Calculations on a Ti atom (in C6H18N3Ti; bonded to 3 N, and to 3 Pd of the surface) of the adsorbed product of the step Ti(NMe2)4 → Ti(NMe2)3* + NMe2* on bare Pd(111) (coverage 0.95 per nm²) with PBEsol ΔSCF on r2SCAN+rVV10 geometries (remark: not checked against measurements; the product may have lower forms; less sure for a transition metal in a compound) yield a core-level Ti 2p3/2 binding-energy shift (relative to Ti bonded to 4 N in gaseous Ti(NMe2)4, after adding the adsorbate-free surface's work function) of 0.00 eV.